Calculated properties

N on O's site in Mg6ZrO8 in Fm-3m (site 8c at 0.25 0.25 0.25) was studied in r2SCAN with HSE06 band edges (remark: The perfect crystal gains by a distortion that a defect or a carrier set off in another calculation, so it is probably unstable at 0 K, and these numbers are for the undistorted form), where its number of singly occupied orbitals in the +1 charge state equals 2, its number of singly occupied orbitals in the 0 charge state equals 1 and its number of singly occupied orbitals in the -1 charge state equals 0.00.
Within r2SCAN, the (021) surface of La2Al2Ge in Cmcm (ending in La over La and Al) is found to have a displacement of surface lanthanum atoms away from the middle of the slab of -0.18 Å.
Within r2SCAN with HSE06 band edges, a praseodymium-on-strontium substitution in monoclinic In2O5Sr2 in C2/m, monoclinic (at the allowed chemical potentials that minimize its formation energy) is found to have a ΔHf (EF = E_VBM + Eg/2) of -0.81 eV.
A neutral Ag vacancy in Ag2AlBS4 in I-4 (site 2c at 0 0.5 0.25, Ag-rich) was studied in r2SCAN, where its ΔEf equals 0.9 eV.
Within r2SCAN, a neutral vacancy on the scandium sublattice in tetragonal AsO8Sc2V in I-4m2, tetragonal (2c position, (x, y, z) = (0, 0.5, 0.25), scandium-rich environment) is found to have a ΔEf of 15.1 eV.
Within r2SCAN, a random solid solution of Ca4Ir0.5Pt0.5O6 in R-3c, rhombohedral is found to have a mixing enthalpy of 0.7 meV atom⁻¹, a regular-solution interaction parameter of 0.030 eV per shared site, a net spin magnetic moment per atom of 0.05 μB/atom, a theoretical density of 5.33 g/cc and an excess volume relative to Vegard's law of 0.0 %.
Within r2SCAN, a (110)-oriented surface of orthorhombic Bi3O7Ti in C222_1, orthorhombic (terminated by O over O and 2 O and, on the other side, terminated by O over O and O) is found to have a γ_avg of 0.41 J m⁻² and a mean surface stress (fxx + fyy)/2 (tension positive) of 1.4 N/m.
Within r2SCAN with HSE06 band edges, an oxygen-on-fluorine substitution in rhombohedral ordered Sr0.5Ca0.5F2 in R-3m, rhombohedral (6c lattice site at (0, 0, 0.38) in reduced coordinates) is found to have a (2+/+) defect level above the top of the valence band of 0.74 eV, a (2+/+) defect level below the bottom of the conduction band of 8.30 eV, a (+/0) defect level above the top of the valence band of 2.03 eV, a (+/0) defect level below the bottom of the conduction band of 7.01 eV, a (0/-) defect level above the top of the valence band of 4.05 eV and a (0/-) defect level below the bottom of the conduction band of 4.99 eV.